* isolated Ta adatom on single-layer WS<sub>2</sub>: r2SCAN+rVV10 (remark: this method missed its lab check on barriers; the adatom is metastable, as it's lower once it enters or rearranges the surface) hopping diffusion barrier in the easiest direction 0.700 eV
* reaction H<sub>2</sub>* + F* → HF* + H* on Ru(0001) precovered with 11.8 F per nm², A = 1.02 nm²: RPBE//rev-vdW-DF2 (remark: it binds differently on the clean surface) energy of the transition state less that on the clean surface, both relative to the gas 1.96 eV
* HfZrO<sub>4</sub> (hafnium zirconate) (Pc, No. 7), substitutional Co on the Hf site, polar orthorhombic phase, Hf and Zr in alternate (001) planes, charge -2, spin 3/2, about C1 symmetry, nucleus: O with 1 Hf at 2.09 Å, 2 Zr at 2.11 to 2.19 Å and 1 Co at 2.26 Å, 2.26 Å from the atom with the most spin: DD-PBE0 on HSE06 geometries isotropic ¹⁷O hyperfine coupling a -9.06 MHz, axial ¹⁷O hyperfine coupling b (A∥ = a + 2b) -2.41 MHz, net spin on the atom (in its Voronoi cell) 0.030 electrons
* individual Nb adatom at the Ti(0001) B-step with triangular microfacets: transition-state theory on r2SCAN+rVV10 with PBEsol's prefactor (remark: this method missed its lab check on barriers; the adatom is metastable, as it's lower once it enters or rearranges the surface; the prefactor is assumed, and may be tenfold off) rate per path of descending the step by exchange (25 °C) 1.6e+07 s⁻¹, rate per path of descending the step by exchange (100 °C) 1.8e+08 s⁻¹, rate per path of descending the step by exchange (250 °C) 2.8e+09 s⁻¹, rate per path of descending the step by exchange (400 °C) 1.3e+10 s⁻¹